{"compound": "Cd2S4TeZn3", "space_group": "Imm2, No. 44", "method": "AM05", "remark": "doubtful: the pseudopotential, basis or grid may have caused an error", "energy of mixing from Zn5S4Te and Cd5S4Te in the I-4m2 structure [meV/atom]": 6.401}